{"compound": "tetragonal HfTiO₄", "space_group": "I4̄m2", "system": "-1% equibiaxial strain in (001)", "method": "LDA+U", "volume [Å³/atom]": 12.3}
{"compound": "orthorhombic ZrSi₂O₆", "space_group": "C222", "system": "under 12 GPa pressure", "method": "PBE", "lattice constant b [Å]": 9.192, "density [g/cm³]": 3.154, "mean distance to the nearest neighbour [Å]": 1.648, "mean distance from the Zr site to its 4 nearest neighbours [Å]": 1.945}
{"compound": "hexagonal CsMgCl₃", "space_group": "P6₃/mmc", "method": "PBEsol", "volume [Å³/atom]": 27.6}
{"compound": "TaNb2N3", "space_group": "C2/m", "system": "at 2.5 GPa", "method": "PBE", "lattice constant a [Å]": 5.437, "lattice constant b [Å]": 9.286, "lattice constant c [Å]": 5.394, "density [g/cm³]": 10.54, "mean distance to the nearest neighbour [Å]": 2.178, "shortest distance from N to its first shell of neighbours [Å]": 2.157}
{"compound": "brizziite (NaSbO₃)", "method": "HSE06@PBE", "calculated band gap [eV]": 4.53, "measured": "band gap = 3.6 eV (ilmenite)"}
{"compound": "half-Heusler ScNiSb", "space_group": "F4̄3m", "method": "PBE", "remark": "without LO-TO splitting", "highest zone-center phonon frequency [cm-1]": 234}
{"compound": "cubic W₂MoCo₂₀C₆", "space_group": "Fm3̄m", "method": "PBE", "formation energy [eV/atom]": 0.07}
{"compound": "rhombohedral SrCaF₄", "space_group": "R3̄m", "system": "+3% equibiaxial strain in (0001)", "method": "PET-OMAD-S (machine-learned potential)", "lowest optical phonon at the zone centre (negative if imaginary) [cm⁻¹]": 110.2}
{"compound": "BaSrTi2O6", "space_group": "Fm-3m", "system": "+1.5% biaxial strain in the (001) plane, other dimensions held", "method": "GLLB-SC", "calculated band gap [eV]": 3.69, "measured": "Ba0.5Sr0.5TiO3 (alloy, Pm-3m): optical gap = 3.96 eV (film)"}
{"compound": "monoclinic KLaC₂O₆", "space_group": "Cm", "system": "+3% equibiaxial strain in (001)", "method": "PET-MAD-S 1.6 (machine-learned potential)", "energy relative to the unstrained cell [meV/atom]": 5.695, "mean in-plane stress, positive in tension [GPa]": 2.203}
{"compound": "trigonal AlB₂P₂As", "space_group": "P3m1", "method": "PBE", "elastic Debye temperature [K]": 668.1}
{"compound": "hexagonal ScMn₆Sn₆", "space_group": "P6/mmm", "system": "spins antiparallel between neighbouring (0001) planes", "method": "PBE", "remark": "doubtful: it includes the strain energy of another functional's geometry", "energy relative to the ferromagnetic start [meV per Mn atom]": 48.78}
{"compound": "monoclinic ScB₂N₃", "space_group": "C2/m", "method": "r²SCAN+rVV10", "remark": "doubtful: the cells may differ in a second way, such as a distortion that only some of them made, so their differences needn't come from the stated change", "hole mass (harmonic mean over directions) [m_e]": 1.905}
{"compound": "orthorhombic BaSnZr₂O₆", "space_group": "Pmm2", "method": "PBEsol", "bulk modulus [GPa]": 136}
{"compound": "tetragonal MgAlCH", "space_group": "P4/mmm", "system": "+0.75% [110] uniaxial strain", "method": "PBE+D3", "density of states within about 0.2 eV of the Fermi level [states/eV per atom]": 0.104, "energy relative to the unstrained cell [meV/atom]": 0.210, "uniaxial stress, positive in tension [GPa]": 1.093}
{"compound": "rhombohedral BaTiO₃", "method": "PBE", "formation energy [eV/atom]": -3.10, "measured": "BaTiO3 (P4mm): formation enthalpy = -1653 kJ/mol (298 K)"}